| formula | system | theory | remark | interlayer spacing between the lower Cu and the upper ZrSi [Å] | shortest interfacial Cu–Si bond length, lower Cu to upper ZrSi [Å] | shortest interfacial Cu–Zr bond length, lower Cu to upper ZrSi [Å] |
|---|---|---|---|---|---|---|
| fcc Cu(111) / Zr-terminated CrB-type ZrSi(010) junction | ordered bottom → top, 15:6 lateral supercell, strained ≤1.5%, close-packed directions in parallel | r2SCAN | an idealized interface | 2.26 | 2.42 | 2.59 |